DFT results

With r2SCAN+rVV10 with HSE06 band edges, we obtain for a hydrogen interstitial defect in CdMgSe2 [R3m] a transition level (+/-) above E_v of 1.53 eV and a transition level (+/-) below E_c of 0.78 eV.
Calculations on the lanthanum self-interstitial in La6O12W [R-3] with r2SCAN with HSE06 band edges (remark: further charges may be stable) yield a triple donor level (3+/2+) above E_v of 3.06 eV, a triple donor level (3+/2+) below E_c of 1.51 eV, a transition level (2+/0) above E_v of 3.36 eV and a transition level (2+/0) below E_c of 1.21 eV.
With DD-RSH-CAM, we obtain for K on Ba's site in rock-salt BaSe [Fm-3m] (remark: further charges may be stable) a transition level (+/-) above E_v of 0.44 eV and a transition level (+/-) below E_c of 2.99 eV.
Calculations on antisite yttrium on the calcium sublattice in CaS4Y2 [Pnma] with r2SCAN with HSE06 band edges (remark: further charges may be stable) yield a donor level (+/0) above E_v of 2.43 eV and a donor level (+/0) below E_c of 0.03 eV.
With r2SCAN with HSE06 band edges, we obtain for F on O's site in SnGe3O8 [Immm] (site 4j at 0.5 0 0.31) (remark: further charges may be stable) a donor level (+/0) above E_v of 3.26 eV and a donor level (+/0) below E_c of 0.02 eV.
Calculations on dysprosium incorporated on the mercury sublattice in Cu2HgSe2SnTe2 [C2] with r2SCAN+rVV10 with HSE06 band edges (remark: 4f levels left out) yield a donor level (+/0) above E_v of 0.37 eV and a donor level (+/0) below E_c of 0.00 eV.
With r2SCAN with HSE06 band edges, we obtain for rhodium incorporated on the zirconium sublattice in t-zirconium(IV) oxide (remark: further charges may be stable) a double donor level (2+/+) above E_v of 1.42 eV, a double donor level (2+/+) below E_c of 4.29 eV, a donor level (+/0) above E_v of 1.71 eV, a donor level (+/0) below E_c of 3.99 eV, an acceptor level (0/-) above E_v of 2.75 eV and an acceptor level (0/-) below E_c of 2.96 eV.
With HSE06, we obtain for a hydrogen interstitial defect in AuI4KO12 [C2] (remark: further charges may be stable) a donor level (+/0) above E_v of 2.73 eV and a donor level (+/0) below E_c of 1.01 eV.
With HSE06, we obtain for a pair made of lithium incorporated on the zinc sublattice and nitrogen incorporated on the selenium sublattice in zinc blende ZnSe (remark: the host may rearrange around Li_Zn–N_Se(+1)) a transition level (+/-) above E_v of 0.16 eV and a transition level (+/-) below E_c of 2.25 eV.
With HSE06, we obtain for B on C's site next to interstitial H in 4H-SiC [P63mc] a transition level (0/2-) above E_v of 2.87 eV and a transition level (0/2-) below E_c of 0.27 eV.
With HSE06, we obtain for B on Ga's site next to a vacancy of As in zinc-blende GaAs [F-43m] (remark: B_Ga–v_As can rearrange into a lower defect) a transition level (3+/+) above E_v of 0.11 eV and a transition level (3+/+) below E_c of 1.23 eV.
With HSE06, we obtain for silicon incorporated on the gallium sublattice in GaIn3O6 [Ia-3] (remark: further charges may be stable) a donor level (+/0) above E_v of 2.72 eV and a donor level (+/0) below E_c of 0.02 eV.
With HSE06, we obtain for oxygen incorporated on the nitrogen sublattice in C4N5Rb [P21/c] (4e site (0.43, 0.22, 0.77)) a donor level (+/0) above E_v of 2.54 eV, a donor level (+/0) below E_c of 2.45 eV, an acceptor level (0/-) above E_v of 3.69 eV and an acceptor level (0/-) below E_c of 1.30 eV.
Calculations on S vacancy in InSbS3 [Pnma] (site 4c at 0.0 0.25 0.88) with DD-RSH-CAM (remark: further charges may be stable) yield a transition level (2+/0) above E_v of 1.78 eV and a transition level (2+/0) below E_c of 0.46 eV.
Calculations on fluorine incorporated on the oxygen sublattice in Ba2C6MgN6O6 [R-3] with r2SCAN with HSE06 band edges (remark: further charges may be stable) yield a transition level (+/-) above E_v of 3.87 eV and a transition level (+/-) below E_c of 1.83 eV.
Calculations on chromium incorporated on the antimony sublattice in orthorhombic diantimony trisulfide (Wyckoff position 4c at (0.35, 0.25, 0.96)) with r2SCAN+rVV10 with HSE06 band edges yield an acceptor level (0/-) above E_v of 1.37 eV and an acceptor level (0/-) below E_c of 0.45 eV.